Calculated properties

thermal ALD of W on W(110) from W((CH$_3$)$_3$CN)2(N(CH$_3$)$_2$)2, then O$_3$, then H$_2$ (doses: 10 Pa for 2 s then 100 Pa for 10 s then 100 Pa for 10 s, with 5 s purges) was studied in a mean-field microkinetic model on optB88-vdW//rev-vdW-DF2 (worse than guessing on published processes) (remark: this model missed its lab check; the model has no sink for the precursor's carbon, so any that stays limits growth; saturation is unsure, as dense layers rebuild the surface; no growth of W; that may be false, as this functional puts deposition too far uphill), where its net W growth per cycle (400 °C) equals 0.060 atoms/nm².